Computed values

Task: estimate the ωB97X-D3(BJ) result for gaseous MoCl(CO)3⁺ (triplet, cation of: tricarbonylchloromolybdenum).
Answer: largest ∠C–Mo–Cl 160 degrees